Simulation summary

We ran r2SCAN + T-matrix and Boltzmann transport on interstitial Li in zinc-blende BP in F-43m (charge +1, no free-carrier scattering, 1e20 defects/cm³) (remark: this method missed its lab check on dopants that give free carriers) and found that its lattice thermal conductivity (T = 300 K, boundary mean free path Λ_b = 20 nm) is 30.9 W m⁻¹ K⁻¹, its lattice thermal conductivity (T = 300 K, boundary mean free path Λ_b = 100 nm) is 84.8 W m⁻¹ K⁻¹ and its lattice thermal conductivity (T = 300 K, boundary mean free path Λ_b = 1000 nm) is 205 W m⁻¹ K⁻¹.